a-InGaZnO4 (cooling rate 3 K/ps), In atom (bonded to 6 O at 2.14 to 2.27 Å), defect-free quenched configuration #5 by LAK on r2SCAN geometries (remark: such values missed their lab check, which had only other elements; a learned potential made the glass) -> nuclear quadrupole interaction constant C_Q(¹¹⁵In) 170 MHz
amorphous mixed oxide of indium, gallium and zinc in the atomic proportions 3:1:2, In atom (bonded to 6 O; 2.62 Å from the defect) at interstitial H (charge -1; as H on metal; nearest metals Zn at 1.7 Å, Ga at 1.8 Å, In at 2.6 Å, Ga at 3.2 Å and Zn at 3.2 Å) by LAK on r2SCAN geometries (remark: such values missed their lab check, which had only other elements; a learned potential made the glass; usually not the lowest form at this charge) -> nuclear quadrupole interaction constant C_Q(¹¹⁵In) -195 MHz